Q: What does r2SCAN, harmonic give for Hf6CoSb2 (P-62m) (element: Co)?
A: The r2SCAN rms vibrational amplitude of Co per Cartesian direction at 298 K is 0.083 Å.